DFT results

| Formula | Symmetry | Method | Theoretical bandgap energy [eV] |
|---|---|---|---|
| LaSe2Tl | Fm-3m | HSEsol | 1.28 |